First-principles data

DFT-PBE predicts that a Ru$_3$Rh(010) slab (Pmmn) (t$_{film}$ = 6.5 Å) has a surface energy of 2.48 J m⁻².